First-principles data

AuAg2Sb (P-6m2) by DFT-PBE => formation energy from the elements 0.1 eV atom⁻¹
ordered Sn0.5Si0.25Ge0.25O2 (Pmmm), +0.5% (001) biaxial strain by PET-OMat-S+D3(BJ) (machine-learned potential) => strain energy per atom 0.938 meV/atom, direction-averaged in-plane stress σip (positive for tension) 2.780 GPa